Simulation summary

At the PBEsol ΔSCF on HSE06 geometries level, an N atom (bonded to 1 Al at 1.90 Å and 3 Ga at 1.95 to 1.96 Å; 3.2 Å from the defect's centre; 1.0 Å into the Al0.25Ga0.75N from the interface at the Ga face (0001) of GaN) at an N vacancy (charge 0; spin moment 1 μB; 1.0 Å into the Al0.25Ga0.75N from the interface at the Ga face (0001) of GaN) in a stack of Al0.25Ga0.75N grown pseudomorphically on GaN(0001) (remark: atoms' shifts narrowly missed their lab check; one small model of the interface; the alloy is an ordered stand-in; includes this model's interface dipole) shows a N 1s ΔBE (initial-state part, ref. mean BE inside GaN without the defect) of -0.11 eV and a final-state contribution to the N 1s binding-energy shift relative to the mean line inside defect-free GaN of -0.05 eV.